When an orthorhombic (Pca2_1) HfO2(001) ferroelectric capacitor with W(110) electrodes at zero bias (8 cation planes thick, bcc W strained to fit the film, abrupt single-domain model, polarization counted from cubic fluorite, with 1 O removed for each outermost cation at its top interface) is calculated with TASK on r2SCAN+rVV10 geometries (remark: not checked against measurements; such voltages were far off in lab checks, mostly with the wrong sign), the built-in voltage (top electron barrier minus bottom, at zero displacement field) is -0.96 V.
When the recoil ejection of Mo from the surface of N-modified Mo(100) (5.1 N nm⁻² added to the bare surface) (surface-normal outward recoil, Mo with 9 Mo-Mo / 2 Mo-N bonds to the surface, 0.44 Å below the topmost atom, lateral cell 0.79 nm², 0 K) is calculated with r2SCAN molecular dynamics (remark: not checked against measurements), the outward kinetic energy left to the Mo once it has escaped (estimated after a recoil of 7.589 eV) is 0.08 eV and the outward kinetic energy left to the Mo once it has escaped (estimated after a recoil of 10.98 eV) is 3.58 eV.
We ran r2SCAN with semicore states on a Ga atom (bonded to 6 O at 1.94 to 2.15 Å) in amorphous In-Ga oxide (In:Ga = 1:5) (defect-free, quenched sample 7) (remark: such values missed their lab check; a learned potential made the glass) and found that its quadrupole coupling C_Q of ⁷¹Ga is 11.3 MHz.
When tantalum at the [1-10] tilt Σ11 (332) symmetric coincidence-site-lattice grain boundary in FCC Cu (solute on the Cu site 1.1 Å away from the interface plane, boundary area of 1.20 nm² per solute atom) is calculated with r²SCAN (remark: this method missed its lab check), the segregation energy from a substitutional site in bulk Cu (negative if bound) is -0.24 eV.